Calculated properties

crystal; symmetry; system; functional; lowest Γ-point phonon frequency excluding acoustic modes (imaginary reported as negative) [cm⁻¹]
triclinic HfScAu8Zn2; P-1; under 1.5 GPa pressure; r2SCAN; 41.06
hexagonal Ca2AgCuAs2; P-6m2; -; PBEsol; -25.44